Computed values

| crystal | symmetry | case | theory | remark | result | experiment |
|---|---|---|---|---|---|---|
| Al(CH3)2Cl(a) → Al(CH3)Cl(a) + CH3(a) on Al-terminated Al3Ta(110) with 3.6 adsorbed N(CH3)2 per nm² | - | 1.4 nm² cell | optB88-vdW//rev-vdW-DF2 | the same calculation in rev-vdW-DF2 missed its lab check on clean surfaces' barriers; the layer rearranges into a higher form than its reference, and a lower one may exist; the clean surface was searched harder than the layer; the clean surface's value is doubtful | transition-state destabilization relative to the clean surface, both energies referenced to the gas (positive = less stable) 0.86 eV | - |
| gaseous IrH2 | - | name: iridium dihydride | G0W0@ωB97X-D3(BJ)//ωB97X-D3(BJ) | not checked against measurements | electron binding energy of occupied level 7, numbered downward from the highest with degenerate levels taken together 12.7 eV | - |
| gas-phase dissociative electron attachment e⁻ + LaCl2(NEt2) → LaCl(NEt2) + Cl⁻ | - | - | CCSD(T)//ωB97X-D3(BJ) | not checked against measurements | thermochemical threshold at 0 K 1.77 eV | - |
| Ti | P63/mmc, No. 194 | (11-27) surface, unreconstructed, vicinal to (0001) | RPBE on rescaled PBEsol geometries | not checked against measurements | E_surf 2.0 J m-2 | Ti (Im-3m): mean surface energy = 1.7 J/m² (high temperature, near melting point) |
| SiO2 on Si(001) | - | Si atom (bonded to 3 Si at 2.33 to 2.38 Å and 1 Al at 2.41 Å; bonded to the added Al; 1.9 Å into the Si from the interface) at a Si dangling bond (backed by three Si, a model of the Pb1 centre) with Al in place of the Si (charge 0; 0.8 Å into the Si from the interface) in a stack | r2SCAN ΔSCF on HSE06 geometries | atoms' shifts narrowly missed their lab check; one small model of the interface; the frozen core made Si's shifts 12% too large in test molecules | ΔBE (Si 2p, same atom, with defect minus without) -0.33 eV | - |
| Ru(10-10) + 1.1 F nm⁻² (terrace) | - | etch step *RuO3 + *F → RuO3F(g) (the Ru is an adatom, and takes F from the terrace), 0.92 nm² cell | RPBE//r2SCAN+rVV10 | not checked against measurements; its electronic state is in doubt; r2SCAN+rVV10's magnetism here may be an artefact; the open-shell product is less sure | E_des of the gaseous product 5.23 eV | - |
| In-Ga-Zn oxide (amorphous, 4:1:1 metal atomic ratio) | - | In atom (bonded to 5 O at 2.02 to 2.22 Å), defect-free, quenched sample 5 | DFT-r2SCAN | such values missed their lab check, which had only other elements; a learned potential made the glass | ¹¹⁵In nuclear quadrupole coupling constant (C_Q) 151 MHz; asymmetry parameter of the nuclear quadrupole interaction 0.53 | - |
| Si-I | - | point defect Ti_i, charge 0, spin 1, about C3v symmetry, nucleus: Si with 4 Si at 2.34 to 2.35 Å, 4.52 Å from the atom with the most spin, mean of 6 alike | DD-PBE0 on HSE06 geometries | the ground state is unsure | Voronoi spin population of the atom 0.006 electrons | - |